DFT results

Crystal  Space group  Theory  Remark  ΔE_mix vs. I4/m Ba2CaRuO6 and I4/m Sr2CaRuO6 [meV per atom]
BaSrCaRuO6  I-4  r2SCAN meta-GGA  doubtful: the cell and its end members may not have kept one structure  9.725